Compound & System & Functional & Remark & Result \\
\hline
alpha-quartz silica & S–Zr complex (S_O–Zr_Si), charge +2, atom: Zr with 6 O at 1.89 to 2.49 Å and 1 S at 3.02 Å, part of the defect & HSE06 ΔSCF on r2SCAN geometries & such values missed their lab check, which had only other elements & core-level Zr 3d binding-energy shift (relative to Zr on Si's site at charge 0) 2.96 eV \\
monoclinic hafnium oxide & Si–Li complex (Si_Hf–Li_i), charge 0, spin 1/2, about C1 symmetry, nucleus: O with 1 Si at 1.64 Å and 2 Hf at 2.10 to 2.19 Å, 1.64 Å from the atom with the most spin & r2SCAN on HSE06 geometries & this charge is never the stable one; in a test radical the isotropic part was over 25% off the all-electron value & isotropic ¹⁷O hyperfine coupling a -57.4 MHz; axial ¹⁷O hyperfine coupling b (A∥ = a + 2b) -9.10 MHz \\